Simulation summary

compound & system & theory & remark & γ$_{surf}$ (mean of both faces) [J/m²] & energy with respect to the bulk monoclinic (P21/c) phase [meV per cation] & E$_{rel}$ of the parent crystal (reference: bulk monoclinic P21/c) [meV per cation] & vacuum-level difference ΔE$_{vac}$ between the two sides (absolute value) [eV] \\
\hline
free-standing (001) slab of tetragonal (P42/nmc) Hf$_{0.5}$Zr$_{0.5}$O$_{2}$ with 12 cation layers & indices based on a 3.6 × 3.6 × 5.2 Å unit cell, layered Hf/Zr ordering, bare surfaces & PBEsol on r²SCAN+rVV10 geometries & not checked against measurements & 1.39 & 292.6 & 106.7 & 0.00 \\
substrate-free HfO$_{2}$ film with a thickness of 2 cation layers, cut parallel to the (010) plane of the polar Pca21 crystal & polar axis along c, clean surfaces & r²SCAN on r²SCAN+rVV10 geometries & not checked against measurements & 1.96 & 1667.8 & 61.7 & 0.01 \\
free-standing (101) slab of tetragonal (P42/nmc) ZrO$_{2}$ with 5 cation layers & bare surfaces, 2 × 1 lateral supercell, indices for lattice parameters 3.6, 3.6 and 5.2 Å & r²SCAN+rVV10 & not checked against measurements & 1.46 & 475.4 & 60.9 & 0.00 \\